Calculated properties

| crystal | symmetry | case | functional | work function [eV] |
|---|---|---|---|---|
| cubic TiW2Mn(110) | F-43m | 8.6 Å thick film | optB86b-vdW | 4.88 |
| Ir2Ni | Immm | (110) surface, 13.0 Å film | EV93 | 4.75 |